Simulation summary

zb-AlN:Cr with Cr on 8.33% of cation sites, fully relaxed Al$_{44}$Cr$_4$N$_{48}$ supercell, one special quasi-random structure
functional: HSE06 on r2SCAN+rVV10 geometries
remark: not checked against measurements
total energy difference with respect to the wurtzite phase: 51.2 meV per formula unit

layered hexagonal phase of Zn$_{0.67}$Mg$_{0.33}$O with germanium on 2.08% of the cation sites and a compensating cation-vacancy concentration of 2.08% of those sites, constrained to stay flat, fully relaxed Zn$_{30}$Mg$_{16}$GeO$_{48}$ supercell, one special quasi-random structure
functional: r2SCAN
remark: not checked against measurements
total energy difference with respect to the wurtzite phase: 34.3 meV per formula unit

zb-GaN:Y with Y on 8.33% of cation sites, fully relaxed Ga$_{44}$Y$_4$N$_{48}$ supercell, one special quasi-random structure
functional: LDA
remark: not checked against measurements
total energy difference with respect to the wurtzite phase: 22.2 meV per formula unit

sphalerite-type AlN with Ca and Hf occupying 8.33% and 8.33% of the cation sublattice, respectively, fully relaxed Al$_{40}$Ca$_4$Hf$_4$N$_{48}$ supercell, one special quasi-random structure
functional: r2SCAN
remark: not checked against measurements
total energy difference with respect to the wurtzite phase: 61.6 meV per formula unit

GaN with 12.5% cation-site B doping in the layered-hexagonal (h-BN-type) phase, layers held planar, fully relaxed Ga$_{42}$B$_6$N$_{48}$ supercell, one special quasi-random structure
functional: LDA
remark: not checked against measurements
total energy difference with respect to the wurtzite phase: 428.2 meV per formula unit

layered hexagonal (held flat) AlN with Zn on 6.25% of the cation sites and compensating vacancies on 2.08% of the N sites, stress-free, one quasi-random Al45Zn3N47 cell
functional: r2SCAN
remark: not checked against measurements
total energy difference with respect to the wurtzite phase: 197.1 meV per formula unit

zinc blende Al0.75Sc0.25N with B on 2.08% of the cation sites, stress-free, one quasi-random Al35Sc12BN48 cell
functional: r2SCAN+rVV10
remark: not checked against measurements
total energy difference with respect to the wurtzite phase: 96.7 meV per formula unit

AlN with 16.7% cation-site Y doping in the layered-hexagonal (h-BN-type) phase, layers held planar, fully relaxed Al$_{40}$Y$_8$N$_{48}$ supercell, one special quasi-random structure
functional: r2SCAN+rVV10
remark: not checked against measurements
total energy difference with respect to the wurtzite phase: 237.3 meV per formula unit

layered hexagonal (held flat) AlN with Zn on 16.7% of the cation sites and Ti on 16.7% of the cation sites, stress-free, one quasi-random Al32Zn8Ti8N48 cell
functional: LDA
remark: not checked against measurements
total energy difference with respect to the wurtzite phase: 113.9 meV per formula unit

zinc blende AlN doped with Zr on 6.25% of cation sites, charge-compensated by cation vacancies on 2.08% of cation sites, fully relaxed Al$_{44}$Zr$_3$N$_{48}$ supercell, one special quasi-random structure
functional: PBEsol
remark: not checked against measurements
total energy difference with respect to the wurtzite phase: 58.1 meV per formula unit

layered hexagonal AlN (constrained planar) with 25% of the cations replaced by In in complete columns along the c axis, σ = 0, Al$_{36}$In$_{12}$N$_{48}$ supercell
functional: r2SCAN
remark: not checked against measurements
total energy difference with respect to the wurtzite phase: 368.4 meV per formula unit

zinc-blende Al$_{0.67}$Sc$_{0.33}$N co-doped with 4.17% Ti on the cation sublattice and 4.17% C on the anion sublattice, fully relaxed Al$_{30}$Sc$_{16}$Ti$_2$C$_2$N$_{46}$ supercell, one special quasi-random structure
functional: r2SCAN
remark: not checked against measurements
total energy difference with respect to the wurtzite phase: 116.3 meV per formula unit

Mg-Hf co-doped h-BN-like GaN (8.33% Mg, 8.33% Hf of cation sites), constrained to be planar, fully relaxed Ga$_{40}$Mg$_4$Hf$_4$N$_{48}$ supercell, one special quasi-random structure
functional: LDA
remark: not checked against measurements
total energy difference with respect to the wurtzite phase: 333.2 meV per formula unit

rock-salt AlN with 18.8% of the cations replaced by Zn and 6.25% of the N atoms removed for charge neutrality, fully relaxed Al$_{39}$Zn$_9$N$_{45}$ supercell, one special quasi-random structure
functional: r2SCAN
remark: the same calculation in r2SCAN+rVV10 missed its lab check
total energy difference with respect to the wurtzite phase: 336.2 meV per formula unit

planar-constrained layered hexagonal phase of Al$_{0.67}$Sc$_{0.33}$N with 4.17% of the cations replaced by Mg and 4.17% of the anions by O, fully relaxed Al$_{30}$Sc$_{16}$Mg$_2$N$_{46}$O$_2$ supercell, one special quasi-random structure
functional: HSE06 on r2SCAN+rVV10 geometries
remark: not checked against measurements
total energy difference with respect to the wurtzite phase: 63.3 meV per formula unit

Ga-substituted Al$_{0.67}$Sc$_{0.33}$N in the rocksalt structure (Ga cation-site fraction 50%), fully relaxed Ga$_{24}$Sc$_{16}$Al$_8$N$_{48}$ supercell, one special quasi-random structure
functional: r2SCAN
remark: the same calculation in r2SCAN+rVV10 missed its lab check
total energy difference with respect to the wurtzite phase: 353.9 meV per formula unit